{"formula": "CuRh(SO4)2", "sg": "C2/m, no. 12", "case": "(112) facet", "xc": "r²SCAN", "work function [eV]": 6.8}
{"formula": "SbAsSe4", "sg": "P2_1/c, no. 14", "xc": "r2SCAN+rVV10", "volume [Å³ per atom]": 27}